{"formula": "cubic Rh7Al", "sg": "#225", "xc": "BEEF-vdW", "computed band gap [eV]": 0.00}
{"formula": "monoclinic Sc5HfN6", "sg": "#12", "case": "-1.5% uniaxial strain along [100], other dimensions held", "xc": "HSE", "computed band gap [eV]": 0.00}